Calculations on gas-phase dissociative attachment (e + Si5H12 → SiH3⁻ + Si(SiH3)3) with B2GP-PLYP-D3(BJ)//ωB97X-D3(BJ) (remark: not checked against measurements) yield a thermochemical threshold energy at 0 K of 1.86 eV. With PBE0-D3(BJ)//ωB97X-D3(BJ), we obtain for the gas-phase dissociative ionization e⁻ + GeH → Ge⁺ + H + 2 e⁻ (remark: not checked against measurements) a thermochemical threshold energy at 0 K of 10.56 eV. With r²SCAN-D4//ωB97X-D3(BJ), we obtain for the gas-phase dissociative electron attachment e⁻ + TeOCl2 → TeCl2⁻ + O (remark: not checked against measurements) a thermochemical threshold energy at 0 K of 1.15 eV. Calculations on the gas-phase dissociative electron attachment e⁻ + TaCl4(OtBu) → TaCl4⁻ + OtBu with B2GP-PLYP-D3(BJ)//ωB97X-D3(BJ) (remark: not checked against measurements; a ground state's spin is unsure) yield a thermochemical threshold energy at 0 K of 2.80 eV. Calculations on the gas-phase dissociative ionization e⁻ + Zr(MeCp)2Me → Zr(MeCp)Me⁺ + MeCp + 2 e⁻ with B2GP-PLYP-D3(BJ)//ωB97X-D3(BJ) (remark: not checked against measurements) yield a thermochemical threshold energy at 0 K of 10.52 eV. Calculations on the formation of the OsF3⁺/O⁻ ion pair in electron collisions with free OsOF3 molecules with CCSD(T)//ωB97X-D3(BJ) (remark: not checked against measurements; some of this molecule's thresholds have a large triples correction) yield a thermochemical threshold energy at 0 K of 13.81 eV. With PBE0-D3(BJ)//ωB97X-D3(BJ), we obtain for the gas-phase dissociative ionization e⁻ + GeH(GeH3) → GeH + GeH3⁺ + 2 e⁻ (remark: not checked against measurements) a thermochemical threshold energy at 0 K of 10.35 eV. Calculations on dissociative electron ionisation of isolated Si3Cl8 (products: Si(SiCl3)Cl2, SiCl3⁺, 2 e⁻) (parent molecule: octachlorotrisilane) with r²SCAN-D4//ωB97X-D3(BJ) (remark: not checked against measurements) yield a thermochemical threshold energy at 0 K of 10.90 eV. With ωB97M-V//ωB97X-D3(BJ), we obtain for the electron-induced heterolytic dissociation CF3SO3H → SO2(OH)⁻ + CF3⁺ in the gas phase (parent molecule: trifluoromethanesulfonic acid) (remark: not checked against measurements) a thermochemical threshold energy at 0 K of 8.56 eV. Calculations on the gas-phase dissociative electron attachment e⁻ + SO2H2 → S(O)H2 + O⁻ with CCSD(T)//ωB97X-D3(BJ) (remark: not checked against measurements) yield a thermochemical threshold energy at 0 K of 2.95 eV. With r²SCAN-D4//ωB97X-D3(BJ), we obtain for the gas-phase dissociative ionization e⁻ + SnMe3(vinyl) → SnMe3 + C2H3⁺ + 2 e⁻ (remark: not checked against measurements) a thermochemical threshold energy at 0 K of 11.76 eV. Calculations on the gas-phase dissociative ionization e⁻ + Se(OH)(OMe) → Se(OMe) + OH⁺ + 2 e⁻ with PBE0-D3(BJ)//ωB97X-D3(BJ) (remark: not checked against measurements) yield a thermochemical threshold energy at 0 K of 15.75 eV. Calculations on the gas-phase dissociative ionization e⁻ + Mo(EtCp)(CO)2 → Mo(EtCp)(CO) + CO⁺ + 2 e⁻ with ωB97M-V//ωB97X-D3(BJ) (remark: not checked against measurements) yield a thermochemical threshold energy at 0 K of 16.16 eV. With B2GP-PLYP-D3(BJ)//ωB97X-D3(BJ), we obtain for the gas-phase dissociative ionization e⁻ + AlH(NMe2)2 → AlH(NMe2) + NMe2⁺ + 2 e⁻ (remark: not checked against measurements; a ground state's spin is unsure; the ion is taken intact, though it has a lower isomer) a thermochemical threshold energy at 0 K of 12.71 eV. Calculations on the gas-phase dissociative electron attachment e⁻ + GaMe3(SMe2) → GaMe3⁻ + Me2S with ωB97M-V//ωB97X-D3(BJ) (remark: not checked against measurements) yield a thermochemical threshold energy at 0 K of 0.74 eV. With CCSD(T)//ωB97X-D3(BJ), we obtain for the gas-phase dissociative electron attachment e⁻ + YCl2(OEt) → YCl2 + OEt⁻ (remark: not checked against measurements) a thermochemical threshold energy at 0 K of 3.51 eV.